Computed values

At the r2SCAN+rVV10 level, Ba2ZnBiAs (P21/m) shows a mean on site force constant (Ba) of 57 N/m, a mean on site force constant (Zn) of 81 N/m, a mean on site force constant (Bi) of 63 N/m and a mean on site force constant (As) of 101 N/m.

According to r2SCAN+U, In₂AlVO₆ (R3) has a mean on site force constant (In) of 267 N/m, a mean on site force constant (Al) of 264 N/m, a mean on site force constant (V) of 309 N/m and a mean on site force constant (O) of 211 N/m.

According to r2SCAN+U, CrGeSbO₆ (P4₂nm) has a mean on site force constant (Cr) of 393 N/m, a mean on site force constant (Ge) of 391 N/m, a mean on site force constant (Sb) of 587 N/m and a mean on site force constant (O) of 276 N/m.

According to r2SCAN+rVV10, UO₂(H₂PO₂)₂·H₂O (P2₁/c) has a mean on site force constant (U) of 766 N/m, a mean on site force constant (H) of 190 N/m, a mean on site force constant (P) of 883 N/m and a mean on site force constant (O) of 344 N/m.

At the r²SCAN level, half-Heusler ErNiSb (F-43m) shows a mean on site force constant (Er) of 152 N/m, a mean on site force constant (Ni) of 97 N/m and a mean on site force constant (Sb) of 151 N/m.

According to r2SCAN+rVV10, orthorhombic CsPbBr3 (Pnma) has a mean on site force constant (Cs) of 21 N/m, a mean on site force constant (Pb) of 66 N/m and a mean on site force constant (Br) of 33 N/m.

According to r²SCAN, BaAg₂Ta₂O₇ (I4/mmm) has a mean on site force constant (Ag) of 57 N/m, a mean on site force constant (Ba) of 154 N/m, a mean on site force constant (Ta) of 419 N/m and a mean on site force constant (O) of 182 N/m.

At the r²SCAN level, GdZnAsO (P4/nmm) shows a mean on site force constant (Gd) of 178 N/m, a mean on site force constant (Zn) of 81 N/m, a mean on site force constant (As) of 115 N/m and a mean on site force constant (O) of 164 N/m.

At the r2SCAN+rVV10 level, Rb2ZnGeSe4 (I-42m) shows a mean on site force constant (Rb) of 41 N/m, a mean on site force constant (Zn) of 85 N/m, a mean on site force constant (Ge) of 212 N/m and a mean on site force constant (Se) of 105 N/m.

According to r2SCAN+rVV10, NH₄BAsO₄F (Cc) has a mean on site force constant (N) of 1048 N/m, a mean on site force constant (H) of 262 N/m, a mean on site force constant (B) of 513 N/m, a mean on site force constant (As) of 813 N/m, a mean on site force constant (O) of 337 N/m and a mean on site force constant (F) of 216 N/m.

According to r²SCAN, Hf₄TiC₅ (I4/m) has a mean on site force constant (Hf) of 310 N/m, a mean on site force constant (Ti) of 201 N/m and a mean on site force constant (C) of 231 N/m.

According to r2SCAN+rVV10, C₈H₁₂Br₄ (P2₁/c) has a mean on site force constant (C) of 721 N/m, a mean on site force constant (H) of 228 N/m and a mean on site force constant (Br) of 112 N/m.